Formula; Symmetry; System; Method; Result
Mg4ZnO5; #87; -; PET-MAD-S 1.6 (machine-learned potential); "softest optical mode frequency at q = 0 (negative if unstable) 195.9 1/cm; mean phonon thermal conductivity κ_ph at a temperature of 300 K 16.25 W/m-K; κ_L perpendicular to c at 300 K 15.29 W/m-K; κ_L along the c axis at 300 K 18.18 W/m-K; directionally averaged lattice thermal conductivity at 300 K without isotope scattering 16.77 W/m-K"
Al5P4Sb; #44; -; r²SCANh; computed direct band gap 1.299 eV
PF5 (phosphorus pentafluoride); #194; pressure: 1.5 GPa; TASK; computed band gap E_g 10.74 eV
SrIrO6I; #149; -; PBEsol+U; m_h* (harmonic average over directions) 1.898 m0